Simulation summary

## amorphous SiO2 with 4.1 F per nm², (1-ethyl-1,4-cyclohexadiene)(ethylbenzene)ruthenium adsorbed, 1.45 nm² cell
rev-vdW-DF2//r²SCAN+rVV10 results
remark: not checked against measurements; crowded by its periodic images; one patch of a glass that a learned potential made; the slab has a lower form
molecular adsorption energy (negative if bound): -0.73 eV

## bare TiN(100) slab, dicobalt hexacarbonyl tert-butylacetylene adsorbed on a full inhibitor layer of aniline (bound by aniline → C6H6N* + ½ H2; 4.5 per nm²), less one molecule per cell,, simulation cell cross-section 1.78 nm²
optB88-vdW//r²SCAN+rVV10 results
remark: not checked against measurements
molecular adsorption energy (negative if bound): -1.08 eV

## W(110) (clean surface), HfI4 adsorbed on a full inhibitor layer of aniline (bound by aniline → C6H6N* + ½ H2; 2.7 per nm²), simulation cell cross-section 1.48 nm²
optB88-vdW//r²SCAN+rVV10 results
remark: not checked against measurements
molecular adsorption energy (negative if bound): -1.04 eV

## amine-functionalized monoclinic HfO2(001) bearing 3.8 bridging NH2 and 3.8 bridging OH groups per square nanometer, MoF6 adsorbed, simulation cell cross-section 1.06 nm²
optB88-vdW//r²SCAN+rVV10 results
remark: not checked against measurements; includes a surface proton's move; the slab has a lower form
molecular adsorption energy (negative if bound): -1.16 eV

## Cu(111) (clean surface), (1-ethyl-1,4-cyclohexadiene)(ethylbenzene)ruthenium adsorbed on a full inhibitor layer of pyridine (bound by pyridine → C5H4N* + ½ H2; 4.7 per nm²), simulation cell cross-section 1.48 nm²
r²SCAN+rVV10 results
remark: not checked against measurements
molecular adsorption energy (negative if bound): -0.71 eV

## Ru(0001) (clean surface), (1,3-cyclohexadiene)(methylcyclopentadienyl)iridium adsorbed, simulation cell cross-section 1.01 nm²
r²SCAN+rVV10 results
remark: crowded by its periodic images; the adsorbed molecule has a nearly broken bond
molecular adsorption energy (negative if bound): -3.72 eV